DFT results

With PET-OMat-S (machine-learned potential), we obtain for a neutral Ge antisite on the Sn site (Ge_Sn) in Ge3Si4Sn (space group Cm) (relative to the pure elements, supercell of 32 atoms) a defect formation energy of -0.37 eV.

With DFT (PBE), we obtain for InAlS3 (space group R3c) a computed band gap of 1.37 eV.

Calculations on N5Nb2Ta2Ti (space group C2/m) with DFT (PBEsol) yield an a-axis lattice constant of 9.764 Å, a unit-cell parameter b of 4.317 Å, a c-axis lattice parameter of 6.873 Å, a mass density of 10.73 g/cc, a nearest-neighbor distance averaged over all atoms of 2.126 Å and a β (conventional cell) of 134.7 deg.

With PET-OMat-S (machine-learned potential), we obtain for Sn at the Sb position (Sn_Sb) (next to 1 Se and 5 Te) in a sheet of Bi2Sb2SeTe5 (1 out of 4) a substitution energy of -0.12 eV.

Calculations on MoAu (space group R-3m) with DFT (PBE) yield a volume of 16.9 Å3/atom.

With DFT (PBE), we obtain for the (100) surface of LaCu2Sn2 (space group P4/nmm) (4.5 Å film) an E_vac − EF of 4.02 eV.

With r²SCAN+rVV10, we obtain for Ga at the Sn position (Ga_Sn) (next to 7 La and 2 Sn) in La3Sn4 (space group P21/m) (1 out of 16) (remark: doubtful: it includes the strain energy of another functional's geometry) a substitution energy of 0.58 eV.

Calculations on Ga at the Al position (Ga_Al) in AlIn3N4 (space group Pm) (1 out of 4) with r2SCAN meta-GGA yield an a-axis lattice constant of 5.566 Å, a unit-cell parameter b of 3.427 Å, a c-axis lattice parameter of 5.982 Å, a mean dopant–neighbour distance over the 4 closest atoms of 2.004 Å and a relative change in volume per atom of 0.571 %.

With HSE03, we obtain for the (100) surface plane of CK (space group Immm) (slab thickness = 9.3 Å) a valence band maximum below the vacuum level of 4.49 eV.

Calculations on a neutral Nb vacancy in NbP (space group I41md) (36-atom cell, P-rich) with WC (remark: doubtful: it includes the strain energy of another functional's geometry) yield a defect formation energy of 2.49 eV.

Calculations on Ca2Hf4O12SnZn (space group Immm) with DFT (PBEsol) (remark: doubtful: the cell and its end members may not have kept one structure) yield a SnZn3Hf4O12–SnCa3Hf4O12 mixing energy (Im-3 endmembers as reference) of -2.316 meV/atom.

Calculations on a two-dimensional crystal of ClINi (space group R3m) (3L) with PBE+D3(BJ) (remark: doubtful) yield an E_vac − EF of 4.66 eV.

With DFT (PBEsol), we obtain for the (001) surface of Ba2HfO4 (space group I4/mmm) (6.8 Å film) a computed smallest direct gap of 2.812 eV.

Calculations on a two-dimensional crystal of SSeSn2 (space group Amm2) (2L) with DFT-LDA yield a cleavage energy of 0.55 J/m².

Calculations on a slab model of the (100) surface of AuRbS (~10 Å thick) with DFT (PBEsol) yield a computed band gap of 1.86 eV.

Calculations on the (110) surface plane of chalcopyrite AlCuSe2 (space group I-42d) (slab thickness = 7.9 Å) with DFT (PBEsol) yield a nearest-neighbor distance averaged over all atoms of 2.353 Å, a film thickness measured between the outermost atomic centers of 6.692 Å and a smallest interatomic separation of 2.310 Å.